Simulation summary

Within DFT (r2SCAN), VNi [No. 129] is found to have a lattice constant a of 2.946 Å, a lattice constant c of 5.437 Å, a density of 7.717 g/cm³, a mean distance to the nearest neighbour of 2.423 Å and a shortest distance between two atoms of 2.423 Å.

Bi substituting for Si (next to 1 Ge and 3 Si) in SiGe [P21/m] (1 in 16) was studied in DFT (r2SCAN), where its lattice constant a equals 5.585 Å, its lattice constant b equals 3.963 Å, its lattice constant c equals 7.894 Å, its mean distance from the doped site to its 4 nearest neighbours equals 2.670 Å and its change in volume per atom equals 2.374 %.

In5AlAs3Sb3 [No. 38] was studied in DFT-PBEsol, where its lattice constant a equals 17.38 Å, its lattice constant b equals 5.723 Å and its lattice constant c equals 5.897 Å.

Hf substituting for Y in Y2RuNi [No. 123] (1 in every 16 substituted) was studied in DFT (r2SCAN), where its lattice constant a equals 3.381 Å, its lattice constant c equals 6.706 Å, its mean distance from the doped site to its 8 nearest neighbours equals 2.786 Å and its change in volume per atom equals -0.976 %.

Co substituting for V in rutile VO2 [P42/mnm] (25% Co) was studied in DFT-PBEsol, where its lattice constant a equals 4.491 Å, its lattice constant c equals 2.769 Å, its mean distance from the doped site to its 6 nearest neighbours equals 1.891 Å and its change in volume per atom equals -3.128 %.

Within DFT (r2SCAN), V3W4C2N5 [No. 156] is found to have a lattice constant a of 2.841 Å and a lattice constant c of 19.25 Å.

Within r2SCAN+D3(BJ), O1-nickel dioxide [No. 164] is found to have a lattice constant a of 2.773 Å.

ordered ScAs0.25P0.25Sb0.5 [No. 123] was studied in DFT (r2SCAN), where its lattice constant a equals 3.999 Å, its lattice constant c equals 5.663 Å, its density equals 4.852 g/cm³, its mean distance to the nearest neighbour equals 2.828 Å, its mean distance from As to its 6 nearest neighbours equals 2.829 Å and its mean distance from P to its 6 nearest neighbours equals 2.829 Å.

Ba3Pd7In2 [C2/m] was studied in DFT (r2SCAN), where its lattice constant a equals 10.14 Å, its lattice constant b equals 5.853 Å, its lattice constant c equals 9.473 Å, its density equals 8.759 g/cm³, its mean distance to the nearest neighbour equals 2.875 Å and its β of the conventional cell equals 110.8 °.

Within DFT (r2SCAN), Mg substituting for Ca in powellite (calcium molybdate) (1 in every 8 substituted) is found to have a lattice constant a of 5.197 Å, a lattice constant c of 11.28 Å, a mean distance from the doped site to its 8 nearest neighbours of 2.342 Å and a change in volume per atom of -2.029 %.

Within DFT (r2SCAN), Ti2Au2C [No. 166] is found to have a lattice constant a of 3.076 Å, a lattice constant c of 26.89 Å, a density of 11.34 g/cm³, a mean distance to the nearest neighbour of 2.386 Å and a shortest distance between two atoms of 2.108 Å.

CaZn4Si3 [No. 123] was studied in DFT (r2SCAN), where its lattice constant a equals 4.239 Å and its lattice constant c equals 7.756 Å.